DFT results

Co (P6_3/mmc), brittle cleavage along a (0001) sheet of Nb solutes occupying Co lattice sites, 4.78 Nb atoms/nm² (1 per 4 primitive surface cells), charge-neutral supercell, cleaved between atomic layers 1.98 Å apart by DFT (PBEsol) -> traction at a rigid opening displacement of 2.2 Å 6.40 GPa
aqueous-phase hydrolysis of the Si-Ge linkage by water in the SiH(GeH3)F-GeH3 cluster representing SiGe, associative mechanism, in pure water, 3 extra water molecules treated explicitly by ωB97M-V/SMD//B3LYP-D4 (remark: this method missed its lab check) -> relative electronic energy of the pre-reactive complex (separated reactants set to zero) -28.8 kJ/mol, E_el(TS1) − E_el(separated reactants) for Si–O bond formation with 2 H transfers 20.5 kJ/mol, electronic energy of the first intermediate (adduct) relative to the separated reactants 19.7 kJ/mol, TS2 electronic energy (Si-Ge bond breaks, vs. free reactants) 29.7 kJ/mol, ΔE_el(separated reactants → IM2, bond broken and new group on the central atom) 21.7 kJ/mol, electronic energy of the third transition state (hydrogen transfer) with respect to the separated reactants 25.7 kJ/mol